Computed values

* DyHg(110) [No. 221], 5.2-Å-thick slab: DFT-PBEsol surface formation energy 0.8 J/m2
* CaLaCuTe<sub>3</sub>(010) [No. 11], 8.6-Å-thick slab: DFT-r2SCAN surface formation energy 0.6 J/m2
* Tl<sub>2</sub>Cu<sub>2</sub>HfSe<sub>4</sub>(010) [No. 12], 3.8-Å-thick slab: DFT-HSE06 surface formation energy 0.2 J/m2
* La<sub>2</sub>NiGaSi<sub>2</sub>(100) [No. 44], 8.3-Å-thick slab: DFT-PBEsol surface formation energy 1.4 J/m2
* antifluorite magnesium methanide(111), 9.4-Å-thick slab: DFT-HSE06 surface formation energy 1.0 J/m2
* BaCu<sub>2</sub>Sb<sub>2</sub>(100) [No. 129], 9.3-Å-thick slab: MS-B86bl (remark: doubtful: it includes the strain energy of another functional's geometry) surface formation energy 0.6 J/m2
* Y2RuNi [Fm-3m], (110) surface, 4.7 Å film: DFT-r2SCAN surface formation energy 1.3 J/m2
* Zr<sub>3</sub>ZnO(110) [No. 63], 6.5-Å-thick slab: SevenNet-0 (machine-learned potential) surface formation energy 1.1 J/m2
* ScTiN [Pnma], (010) surface, 9.4 Å film: DFT-PBEsol surface formation energy 2.2 J/m2
* disodium diselenide (NaSe) [No. 194], (11-20) slab, 11.6-Å-thick slab: DFT-HSE06 surface formation energy 0.3 J/m2
* Pt<sub>2</sub>Cu<sub>5</sub>Ge(100) [No. 55], 10.5-Å-thick slab: DFT-HSE06 (remark: doubtful: it includes the strain energy of another functional's geometry) surface formation energy 1.5 J/m2
* B<sub>4</sub>PAsSb<sub>2</sub>(11-20) [No. 160], 5.2-Å-thick slab: PET-MAD-S 1.6 (machine-learned potential) surface formation energy 1.3 J/m2
* CsLiTeCl<sub>6</sub>(11-20) [No. 149], 9.9-Å-thick slab: HSE03 (remark: doubtful: it includes the strain energy of another functional's geometry) surface formation energy 0.2 J/m2
* BaAg<sub>2</sub>Al(10-10) [No. 194], 7.9-Å-thick slab: r²SCAN+SOC (remark: doubtful: it includes the strain energy of another functional's geometry) surface formation energy 0.9 J/m2
* Ti<sub>6</sub>Ta<sub>2</sub>Mo(0001) [No. 147], 5.6-Å-thick slab: DFT-PBEsol surface formation energy 2.3 J/m2
* Mg<sub>4</sub>Pd<sub>2</sub>Ag<sub>3</sub>(10-10) [No. 164], 15.6-Å-thick slab: MACE-MPA-0 (machine-learned potential) surface formation energy 1.1 J/m2